{"compound": "bare Ge(100) p(2×2) surface with tilted dimers", "system": "surface Ge atom (bonded to 3 Ge, and to Si of the adsorbate; 0.5 Å below the adsorbate-free surface's top heavy atom) beside reacted SiHCl3 (split into Cl2HSi (on Ge) and Cl (on Ge)), adsorbed at an areal density of 0.78/nm²", "method": "PBEsol ΔSCF on r2SCAN+rVV10 geometries", "remark": "its lab check passed, but had no case like this; a 3p hole stands in for the 3d one; other products may be lower", "core-level Ge 3d5/2 binding energy (from the vacuum level of the adsorbate-free surface, calibrated to one measured line) [eV]": 33.91, "core-level Ge 3d5/2 binding-energy shift (relative to the substrate's own line) [eV]": 0.09}
{"compound": "Si0.5Ge0.5(100)-(2×1), with one H on each dimer atom", "system": "surface Ge atom (bonded to H and 2 Ge; 0.3 Å above the adsorbate-free surface's top heavy atom) beside intact adsorbed 1,3-dimethylimidazol-2-ylidene, coverage 0.82 per nm²", "method": "PBEsol ΔSCF on r2SCAN+rVV10 geometries", "remark": "one random arrangement of the alloy; a 3p hole stands in for the 3d one; at best metastable, as a reacted form is lower; a bond of the surface opens", "core-level Ge 3d5/2 binding energy (from the vacuum level of the adsorbate-free surface, calibrated to one measured line) [eV]": 32.97, "core-level Ge 3d5/2 binding-energy shift (relative to the substrate's own line) [eV]": -0.72}